[r²SCAN] zinc impurity at a Σ13 (510)/[001] symmetric tilt grain boundary in face-centered cubic copper, GB solute coverage = 1.02 atoms nm⁻² (remark: this method missed its lab check): lowest segregation energy E_seg,min with respect to the most stable solute site in bulk Cu (negative if bound) = -0.21 eV